| compound | space group | functional | MgGaAlSe3Te–MgGaAlS3Te mixing energy (P1 endmembers as reference) [meV/atom] |
|---|---|---|---|
| triclinic MgGaAlSe2STe | #1 | SCAN+rVV10 | 2.127 |